Crystal, Space group, System, Functional, H-Ta bond distance at the defect site [Å], Total spin moment m_spin [μ_B]
HfO2, Pca21, "Ta on Hf's site next to interstitial H, charge -3, C1 symmetry", r²SCAN, 1.786, 1